- C (carbon) in No. 227, substitutional N impurity, spin-polarized, total moment 1 μB at charge state 0 and 0 μB at charge state -1: HISS (remark: this method missed its lab check) (0/−) CTL above the VBM 5.10 eV, (0/−) CTL below the CBM 0.92 eV
- α-cristobalite SiO2(101) with OSiMe3 and OH coverages of 2.4 and 2.4 nm⁻², Si atom (bonded to 2 F, and to O of the surface) of intact adsorbed SiF2, adsorbed at a surface density of 0.61 × 10¹⁴ per cm²: r²SCAN on r²SCAN+rVV10 geometries (remark: one of several forms of this termination; at best metastable, as a reacted form is lower) ground-state q_Bader(Si) 1.73 e, Q_Bader of Si (final state, incl. core-hole charge) 2.13 e, number of electrons gained by the adsorbate on core-hole formation from Bader analysis, which overestimates the charge transfer 0.30
- pristine (0001) facet of α-phase Al2O3, Cl atom (bonded to W; Cl-W 2.29 Å) of intact adsorbed WOCl4, adsorbed at a surface density of 0.73 × 10¹⁴ per cm²: PBEsol ΔSCF on r²SCAN+rVV10 geometries (remark: its lab check passed, but had no case like this; partly dissociated, with a bond stretched by over 18%; at best metastable, as a reacted form is lower; a bond of the surface opens; less sure, as electrons probably drifted into a level that the hole pulls down) BE(Cl 2p3/2) relative to E_vac of the surface prior to adsorption (single-line experimental calibration) 204.41 eV
- reaction RhCp(CO)2* → Rh(cyclo[CCHCHCHCH])(CO)2* + H* on Rh(211) precovered with 7.9 O per nm², slab cell with a surface area of 1.78 nm²: rev-vdW-DF2 (remark: this method missed its lab check on clean surfaces' barriers; the layer rearranges into a higher form than its reference, and a lower one may exist; an adsorbate's ring lies on the surface, and has nearly left its metal) activation energy from the adsorbed reactant 0.80 eV
- additional zirconium atom in the amorphous TaB2 matrix, relaxation started from the biggest holes in the network, averaged over sites: DFT (r2SCAN) (remark: not checked against measurements; a learned potential made the glass) insertion energy relative to bulk Zr -0.61 eV
- In0.5Ga0.5As (110) surface, bare before adsorption, with 5.5 × 10¹⁴ Cl atoms/cm² adsorbed, removal of one surface atom as InCl(g), 1.46 nm² slab cell: RPBE//r²SCAN+rVV10 (remark: not checked against measurements; a rebuilt layer, which a real surface needn't reach; an upper bound; the alloy is an ordered stand-in) energy of removal at the most favourable site found, using surface ligands where any are needed 1.08 eV
- Ti atom occupying an Zr site in amorphous ZrB2, average over sites: RPBE on r²SCAN geometries (remark: not checked against measurements; a learned potential made the glass; sites were chosen for an easy hop of the host's atom) dopant–vacancy pair binding energy, adjacent Zr vacancy, positive if attractive -0.10 eV, barrier to jump into a neighbouring Zr vacancy 1.33 eV, activation energy of the vacancy hop relative to that of Zr itself (difference in barriers minus vacancy binding) 0.10 eV
- antipolar Pbca phase of ZrO2 with Sr and Mo substituted on 3.12% and 3.12% of the cation sites, respectively, cell and ions relaxed to zero stress, single Zr30SrMoO64 SQS cell: DFT (r2SCAN) (remark: not checked against measurements) total energy difference with respect to the polar Pca2_1 polymorph -9.7 meV per formula unit
- rhombohedral HfO2 (111) slab model (space group R3, No. 146, 5 cation layers, no substrate), indexed on a 5.1 × 5.1 × 5.1 Å cell, with 2 × (O replaced by 2 F) on each face per 44 Å² cell, faces named by its polarization as cut: r²SCAN+rVV10 (remark: not checked against measurements; the film left that phase as it relaxed, and what it became depends on the search) average bond length of 4-fold coordinated O at the positive polar surface 2.23 Å, average Bader charge on O atoms bonded to 4 cations at the positively polarized surface -1.35 e
- perovskite-type BaZrO3 with 1 Ca on the Zr sublattice and 1 vacancy on the O sublattice per 8 formula units, lowest-energy configuration found, zero stress, space group Pm, pseudocubic axes with a ≤ b ≤ c: r²SCAN+rVV10 (remark: not checked against measurements) a 4.192 Å, unit-cell dimension b 4.212 Å, c-axis lattice constant 4.221 Å, volume per formula unit 74.54 Å^3, mean angle subtended at a shared anion by adjacent octahedral cations 171.6 deg, largest cell-angle deviation Δθ_max from 90° 0.1 deg
- 4H-SiC in P63mc, Si on C's site next to interstitial C, 4H polytype, charge +1, spin 1/2, on the quasi-cubic site of C, about Cs symmetry, nucleus: C with 4 Si at 1.85 to 1.89 Å, 3.97 Å from the atom with the most spin, mean of 2 alike: r²SCAN on HSE06 geometries (remark: this charge is never the stable one) integrated spin magnetization in the atom's Voronoi volume 0.014 electrons
- low-density a-InGaZnO4 model with ρ = 4.75 g·cm⁻³, Zn atom (bonded to 4 O; 2.49 Å from the defect) at an O vacancy (charge 0; the missing O was bonded to 2 In and 1 Ga; nearest metals In at 1.5 Å, Ga at 1.7 Å, Zn at 2.5 Å, In at 2.7 Å and Ga at 3.0 Å): DFT (r2SCAN) (remark: not checked against measurements; a learned potential made the glass; includes a lasting rearrangement of the glass; with the core hole its sign may differ) ΔEB(Zn 1s, initial state) with respect to the pristine-film Zn average -0.44 eV, initial-state Zn 1s core-level binding energy shift relative to the same atom in the defect-free structure 0.20 eV
- a-In-Zn-O (cation ratio In:Zn = 1:5), Zn atom (neighbours O at 1.88, 1.89 and 1.89 Å; nearest metal Zn at 2.74 Å; 2.58 Å from the defect) at an O vacancy (charge +2; the missing O was bonded to 2 In and 2 Zn; nearest metals Zn at 2.0 Å, In at 2.4 Å, Zn at 2.6 Å, In at 2.9 Å and Zn at 3.3 Å): r²SCAN ΔSCF (remark: not checked against measurements; a learned potential made the glass; without the cell's charged background, about 0.2 eV higher per unit of positive charge) Zn 2p XPS binding energy shift vs. the mean over Zn atoms in the defect-free film 0.69 eV
- a-In-Ga-O (cation ratio In:Ga = 1:5), Ga atom (neighbours O at 1.84, 1.90 and 1.90 Å; H at 1.53 Å; nearest metal Ga at 3.00 Å; 1.53 Å from the defect) at interstitial H (charge -1; as H on metal; nearest metals Ga at 1.5 Å, Ga at 2.7 Å, Ga at 2.9 Å, In at 3.2 Å and Ga at 3.3 Å): LAK on r²SCAN geometries (remark: such values missed their lab check; a learned potential made the glass; usually not the lowest form at this charge; includes a lasting rearrangement of the glass) ⁷¹Ga quadrupolar coupling constant C_Q -28.6 MHz, EFG asymmetry parameter η 0.66
- a-In-Zn-O (cation ratio In:Zn = 1:3), In atom (neighbours O at 2.05, 2.17, 2.19, 2.27 and 2.29 Å; nearest metal Zn at 2.96 Å; 3.04 Å from the defect) at interstitial H (charge +1; as a hydroxyl; nearest metals Zn at 2.3 Å, Zn at 2.5 Å, In at 2.8 Å, In at 2.8 Å and In at 3.0 Å): r²SCAN ΔSCF (remark: not checked against measurements; a learned potential made the glass; includes a lasting rearrangement of the glass; without the cell's charged background, about 0.2 eV higher per unit of positive charge) In 3d XPS binding energy shift vs. the mean over In atoms in the defect-free film 0.32 eV
- rhombohedral yttrium oxide fluoride in No. 166, interstitial Ni atom: DD-RSH-CAM (remark: a lower state may be missing; less sure for a partly filled d or f shell; the carriers may be the host's own; a charge may not be stable; the host's gap may be too wide; this method missed its lab check) (4+/2+) CTL above the VBM 1.29 eV, (4+/2+) CTL below the CBM 7.23 eV
- neutral loss of CO on electron ionization of gas-phase Mn(SiH3)(CO)5 (giving rearranged Mn(SiH3)(CO)4⁺ + 2e⁻): r²SCAN-D4//ωB97X-D3(BJ) (remark: not checked against measurements) Eth (thermochemical, 0 K) 10.06 eV
- bare Mo(110), surface Mo atom (bonded to H and 10 Mo, and to C of the adsorbate; 0.1 Å above the adsorbate-free surface's top heavy atom) beside intact adsorbed Ta(NtBu)(NEt2)3, coverage 0.65 per nm²: PBEsol ΔSCF on r²SCAN+rVV10 geometries (remark: its lab check passed, but had no case like this) Mo 3d5/2 core-level binding energy (CLBE, Fermi-level reference, aligned to one measured peak) 227.71 eV, Mo 3d5/2 CLS relative to the substrate component -0.19 eV
- zinc-blende gallium monoarsenide, Se substituting for As paired with Mg substituting for Ga, global-minimum configuration found for each charge state: DFT (r2SCAN) defect relaxation volume for q = 0 8.9 Å^3, rate of change of formation energy with (001) in-plane biaxial tensile strain at charge 0 -46 meV/%, strain derivative of the defect formation energy for uniaxial stress along [110] (tensile strain positive), charge state 0, minimum over defect orientations -26 meV/%, maximum ∂E_form/∂ε over orientations, uniaxial tension along [110] with lateral relaxation, charge state 0 -19 meV/%
- the reaction CH3COH* → CH3CO* + H* on Pt(111): harmonic transition-state theory on optB88-vdW//rev-vdW-DF2 (remark: the same calculation in rev-vdW-DF2 missed its lab check on barriers) log10 of the rate constant of the forward reaction in s⁻¹ at 200 °C 11.8, log10 of the rate constant of the forward reaction in s⁻¹ at 300 °C 12.0, log10 of the rate constant of the forward reaction in s⁻¹ at 400 °C 12.1, log10 of the reverse rate constant in s⁻¹ at 300 °C, per site at unit coverages 10.4
- bilayer of GaSe-type Ga2SSe (S-Ga-Ga-Se from the bottom) on GaSe in AbbA CaaC stacking, sites labeled bottom to top, uppercase for anions and lowercase for cations, strained to the same lattice parameter: optB86b-vdW (remark: not checked against measurements; sensitive to the choice of valence shells) energy difference ΔE from the AbbA BccB stacking order 2.66 meV per unit cell, perpendicular distance between facing atomic planes of neighbouring layers 3.175 Å
- clean TiN(100) slab, surface Ti atom (bonded to 5 N, and to N of the adsorbate; 0.1 Å below the adsorbate-free surface's top heavy atom) beside intact adsorbed HNEtMe, adsorbed at a surface density of 0.86 × 10¹⁴ per cm²: RPBE ΔSCF on r²SCAN+rVV10 geometries (remark: its lab check passed, but had no case like this; its calibration, in a metal, may not carry over) Ti 2p3/2 core-level binding energy (CLBE, Fermi-level reference, aligned to one measured peak) 454.88 eV
- a-GeS2, one H2O molecule, most favorable site in one cell, center to nearest glass atom 2.49 Å before insertion, shortest contact after insertion 1.94 Å for O–Ge: r²SCAN on r²SCAN+rVV10 geometries (remark: not checked against measurements; a learned potential made the glass) gas insertion energy E_ins (w.r.t. the free gas, negative for binding) -1.26 eV
- amorphous oxide with a metal composition of In:Ga:Zn = 1:1:4, O atom (bonded to 1 Ga and 2 Zn; 2.89 Å from the defect) (the lower in coupling of 2 such) at interstitial H (charge -1; as H on metal; nearest metals Zn at 1.6 Å, Ga at 2.2 Å, Ga at 2.6 Å, Ga at 3.0 Å and Zn at 3.1 Å): DFT (r2SCAN) (remark: such values missed their lab check; a learned potential made the glass; usually not the lowest form at this charge; includes a lasting rearrangement of the glass) ¹⁷O QCC (C_Q) 4.60 MHz, EFG asymmetry parameter η 0.61
- NbC (niobium(IV) carbide) in No. 225, Ga substituting for C: RPBE on r²SCAN geometries (remark: not checked against measurements; the ideal crystal is unstable in this method) heat of solution of gallium (references: bulk Ga, diamond-phase carbon) 3.63 eV
- hexagonal boron nitride, antisite B on the N sublattice paired with Al substituting for B, at the measured lattice, charge +1, spin 1/2, about Cs symmetry, nucleus: N with 3 B at 1.51 Å and 1 Al at 1.99 Å, 3.87 Å from the atom with the most spin: hybrid DFT (HSE06) atomic p spin population ρp (PAW sphere) 0.007 electrons
- splitting of adsorbed SiBr2I2 into adsorbed SiBrI2 and one bromine adatom on the silicon-terminated (210) face of HfSi (axis lengths b < c < a): rev-vdW-DF2 (remark: this method missed its lab check; an adsorbate has partly split; it probably has a faster way to split) activation energy from the adsorbed reactant 0.16 eV
- near-interfacial V_O defect with one F atom added, a-HfO2 on a-SiO2, a-HfO2 side of interface 1, d = 5.5 Å: HISS (remark: one site in one model; a lower structure may be missing; not checked against measurements) passivation reaction energy at the midgap Fermi level of amorphous HfO2, chemical potential set by F2 molecules (negative if exothermic) -5.28 eV, energy change on passivation from HF, evolving 1/2 H2, with the Fermi level at midgap of amorphous HfO2 (exothermic < 0) -2.24 eV
- AlInP2 in No. 115, C substituting for In: DD-RSH-CAM (remark: a charge may not be stable; this method missed its lab check on levels) luminescence band width at room temperature for capture of a hole by the defect with charge 0 0.52 eV
- interstitial hydrogen in amorphous indium gallium magnesium oxide (In:Ga:Mg = 1:1:1), EF = EC, 16 sampled sites capable of trapping electrons: HSE06 (relaxed in HSE06) (remark: a learned potential made the glass; not checked against measurements) fraction of sites with stable charge state +1 94 %, fraction of sites with stable charge state -1 6 %
- wurtzite aluminium nitride, Ti substituting for Al paired with Hf substituting for Al, global-minimum configuration found for each charge state: hybrid DFT (HSE06) (remark: the spin is unsure; not checked against measurements) formation enthalpy change ΔHf of the defect (q = -1, EF = E_VBM) at -1.5% hydrostatic volumetric strain 325 meV, formation enthalpy change ΔHf of the defect (q = -1, EF = E_VBM) at +1.5% hydrostatic volumetric strain -318 meV, ΔE_form (-2% biaxial strain, (001) plane, q = -1, EF at VBM) 820 meV, ΔE_form (+2% biaxial strain, (001) plane, q = -1, EF at VBM) -930 meV, E_form(ε = -1%) − E_form(ε = 0), uniaxial σ ∥ [100], q = -1, EF = EV, lowest-energy orientation 114 meV, E_form(ε = +1%) − E_form(ε = 0), uniaxial σ ∥ [100], q = -1, EF = EV, lowest-energy orientation -190 meV
- reaction Cu(P(CH3)3)(acac)(g) + 2.806 Al(CH3)3(g) → CuAl2(s) + 0.8056 Al(acac)(CH3)2(g) + P(CH3)3(g) + 0.4861 CH2CCHCCH(g) + 7/18 CO(g) + 119/24 CH4(g), acac: acetylacetonate: rev-vdW-DF2 (remark: this method missed its lab check, putting depositions too far uphill) electronic energy of reaction -2.41 eV, thermodynamic driving force as ΔG of reaction at 200 °C, each gas at 1 bar -4.12 eV, thermodynamic driving force as ΔG of reaction at 300 °C, each gas at 1 bar -4.46 eV, thermodynamic driving force as ΔG of reaction at 400 °C, each gas at 1 bar -4.79 eV